Computed values

Ni2Pt2GeSi (P4mm) / r²SCAN / occupation n_4p per Ge atom: 3.0 / germanium 4p band centre (filled states only, Fermi level at zero): -5.28 eV / occupation n_3p per Si atom: 2.9 / silicon 3p band centre (filled states only, Fermi level at zero): -5.49 eV
C12H16N6NiO2S2 (P-1) / r²SCAN+rVV10 / occupation n_3d per Ni atom: 8.2 / VBM-referenced center of mass of the occupied Ni 3d partial DOS: -1.65 eV / occupation n_2p per C atom: 2.5 / VBM-referenced center of mass of the occupied C 2p partial DOS: -5.25 eV / occupation n_2p per O atom: 5.0 / VBM-referenced center of mass of the occupied O 2p partial DOS: -4.94 eV
Sr₂CuO₂ICl (I4mm) / HSE / theoretical energy band gap: 2.7 eV
alpha-NaAlH₄ / r²SCAN / r2SCAN band gap without spin-orbit coupling: 5.21 eV
La₂AgZn₄Al₃ (P-4m2) / r²SCAN / mean atomic volume: 20 A^3/atom
MoFe₄Ru (F-43m) / r²SCAN + spin-orbit coupling / spin magnetisation: 1.53 T
YPdAl (P2₁/m) / r²SCAN / mean Bader effective charge QB of Y: 1.64 e / mean Bader effective charge QB of Pd: -2.53 e / mean Bader effective charge QB of Al: 0.88 e
C₄H₁₄Cl₂N₂ (P2₁/c) / r²SCAN+rVV10 / mean Bader effective charge QB of C: 0.15 e / mean Bader effective charge QB of H: 0.23 e / mean Bader effective charge QB of N: -1.14 e / mean Bader effective charge QB of Cl: -0.78 e
SrPdZn (P-6m2) / r²SCAN / average Bader volume per Sr atom: 20.0 Å3 / average Bader volume per Pd atom: 30.0 Å3 / average Bader volume per Zn atom: 22.0 Å3
KCoFe2Cl8 (P1) / r²SCAN+U+rVV10 / net magnetization: 0.5 μB per atom
Sr₃FeSb₂O₉ (C2/m) / r²SCAN+U / ΔEf: -2.4 eV per atom
CrB2 (P63/mmc) / r²SCAN / plasma frequency: 3.84 eV / Fermi velocity vF (rms): 3.90 ×10⁵ m/s / ρλ: 14.1 ×10⁻¹⁶ Ω m² / plasma frequency along the direction where it is lowest: 3.31 eV / maximum Drude plasma frequency: 4.72 eV / electrical resistivity times electron mean free path (ρ·λ) for transport along the best axis: 11.2 ×10⁻¹⁶ Ω m²
Y₂NbRh₃ (R-3m) / r²SCAN / Im ε_inter at ħω = 3 eV: 17 / Im ε_inter at ħω = 5 eV: 9.1
Bi₂S₃ (R-3m) / r²SCAN + spin-orbit coupling / SOC-induced valence-band spin splitting: 0.00 meV / α (VB spin splitting): 0.00 eV Å / SOC-induced conduction-band spin splitting: 0.00 meV / SOC-induced spin-splitting parameter α (conduction band): 0.00 eV Å
Zr₄FePd (P4/mcc) / r²SCAN / net magnetization: 0.0 μB per atom
Ca2TeO5 (P21/c) / r²SCAN / ΔEf: -2.4 eV per atom
Cs2LaBiSe4 (P2/m) / r²SCAN+rVV10 / first-neighbor distance r(Bi–Se): 2.98 Å / first-neighbor distance r(La–Se): 3.02 Å / first-neighbor distance r(Cs–Se): 3.57 Å
YSc₂Pt (Immm) / r²SCAN / volume-normalised absorption cross-section of a small spherical particle in water over 400–700 nm: 25 μm²/μm³ / volume-normalised absorption cross-section of a small spherical particle in water over 700–1350 nm: 6.9 μm²/μm³
Pt₂GeSi (Pmc2₁) / r²SCAN / real dielectric function ε1(633 nm): 9.1 / absorptive part ε2 of the complex permittivity for 633 nm light: 17
SnMoO₂ (P2/c) / r²SCAN+U+rVV10 / Fermi-level DOS projected onto Sn 5s orbitals (per eV per Sn atom): 0.12 / Fermi-level DOS projected onto Sn 5p orbitals (per eV per Sn atom): 0.26 / Fermi-level DOS projected onto Mo 4d orbitals (per eV per Mo atom): 0.034 / Fermi-level DOS projected onto O 2p orbitals (per eV per O atom): 0.034
LiSrPuBr6 (P-31c) / r²SCAN+rVV10 shifted to the HSE06 gap / ordinary refractive index at 589 nm: 1.78 / index of refraction along c at a wavelength of 589 nm: 1.76
TiPd₂Ag (P4/mmm) / r²SCAN / L* value: 78 / a*: 3 / yellowness (b*): 3 / C* value in CIELAB color space: 5
KYCu2P2 (P-3m1) / r²SCAN / EFG Vzz (Cu): 10.1 ×10²¹ V/m² / EFG asymmetry (Cu): 0.00 / magnitude of the Cu quadrupole coupling constant: 53.9 MHz / highest Cu NQR frequency: 26.9 MHz / EFG Vzz (P): -1.43 ×10²¹ V/m² / EFG asymmetry (P): 0.00
Li₂Ge₂O₅ (Ccc2) / r²SCAN / me* along c: 0.49 m_0 / electron m* (∥ b): 0.54 m_0 / effective mass of electrons along the crystallographic a axis: 0.55 m_0
Rb₂Mn₃O₄ (C2/c) / r²SCAN+U / hole effective mass along the b axis: 1.8 m_0 / hole mass 18° off the bc-plane normal: 8.5 m_0 / hole mass 18° off the c-axis: 10 m_0
LaNiRuB₂ (I-4m2) / r²SCAN / plasma frequency: 3.68 eV / Fermi velocity vF (rms): 4.42 ×10⁵ m/s / ρλ: 16.6 ×10⁻¹⁶ Ω m² / plasma frequency along the direction where it is lowest: 3.33 eV / maximum Drude plasma frequency: 4.29 eV / electrical resistivity times electron mean free path (ρ·λ) for transport along the best axis: 12.3 ×10⁻¹⁶ Ω m²
CsVOF3 (Pbam) / r²SCAN+U / CBM effective mass: 10.00 m_0
Y₃MgO (Pm-3m) / r²SCAN / reflection dip wavelength λ_dip: 410 nm / reflectance at the dip minimum: 47 %
CsLaW₂O₈ (C2/c) / r²SCAN / mean atomic volume: 15 A^3/atom
Fe₅Sb(PO₄)₆ (P1) / r²SCAN+U / average Bader volume per Fe atom: 8.9 Å3 / average Bader volume per Sb atom: 8.7 Å3 / average Bader volume per P atom: 2.8 Å3 / average Bader volume per O atom: 15.3 Å3
BiAsO₃ (P2₁/c) / HSE / theoretical energy band gap: 3.6 eV
Ca₂Pt₂Si₃ (Cmcm) / r²SCAN / occupation n_5d per Pt atom: 9.1 / platinum 5d band centre (filled states only, Fermi level at zero): -3.73 eV / occupation n_3p per Si atom: 3.2 / silicon 3p band centre (filled states only, Fermi level at zero): -3.43 eV